Calculated properties

Crystal; Case; Functional; Remark; Result
dehydrated amorphous SiO2 with strained, exposed Si sites and 1.4 free OH/nm²; C atom (bonded to 2 H, C and P) of intact adsorbed BuPO3H2, coverage 0.69 per nm²; r2SCAN on r2SCAN+rVV10 geometries; "one small patch, and a learned potential made the glass; the surface is metastable, as it has a lower form; at best metastable, as a reacted form is lower"; "Bader charge of C (ground state) -0.67 e; Bader charge of C (with the core hole, counting its charge) -1.40 e; adsorbate's gain of Bader electrons with the core hole (which overstates the charge transfer) 0.09"
O-covered Mo(110) (0.50 ML, threefold sites, 2×1); "C atom (in C4H10AlO; bonded to 3 H and C; one of 2 alike) of reacted AlMe2(OiPr) (split into C4H10AlO (on Mo and O) and CH3 (on Mo)), coverage 0.89 per nm²"; r2SCAN on r2SCAN+rVV10 geometries; other products may be lower; "Bader charge of C (ground state) -0.04 e; range of the initial-state C 1s shifts over the like atoms (highest less lowest) 0.09 eV"
baddeleyite-type hafnium(IV) oxide; N_O–C_O complex, charge +3, on the O site with 3 Hf at 2.04 to 2.14 Å, atom: C with 1 N at 1.18 Å and 2 Hf at 2.41 to 2.47 Å, part of the defect; r²SCAN; -; Bader charge of C (ground state) 0.71 e
bare α-Al2O3(0001); "C atom (in C2H5Zn; bonded to 2 H, C and Zn) of reacted ZnEt2 (split into C2H5Zn (on O) and C2H5 (on Al)), coverage 0.73 per nm²"; r2SCAN on r2SCAN+rVV10 geometries; other products may be lower; "Bader charge of C (ground state) -0.20 e; Bader charge of C (with the core hole, counting its charge) -1.10 e; adsorbate's gain of Bader electrons with the core hole (which overstates the charge transfer) 0.17"